Calculated properties

formula, system, method, remark, "core-level Hf 4f7/2 binding energy (from the vacuum level of the adsorbate-free surface, calibrated to one measured line) [eV]"
"hydroxylated monoclinic HfO2(-111) surface (2.3 terminal OH/nm², 2.3 bridging OH/nm²)", "surface Hf atom (bonded to 6 O and H; 1.9 Å below the adsorbate-free surface's top heavy atom) beside intact adsorbed SiH3Cl, θ = 0.76 nm⁻²", r²SCAN ΔSCF on r²SCAN+rVV10 geometries, "its lab check passed, but had no case like this; partly dissociated, with a bond stretched by over 18%; its calibration, in a metal, may not carry over; at best metastable, as a reacted form is lower; less sure for a transition metal in a compound", 21.39